Calculated properties

Pt (No. 225), under uniaxial tension along [110], all other stress components relaxed / DFT (r2SCAN) (remark: a lower, probably false magnetic state was set aside) / ρv² of the slowest elastic wave at 2.5% elongation 7.9 GPa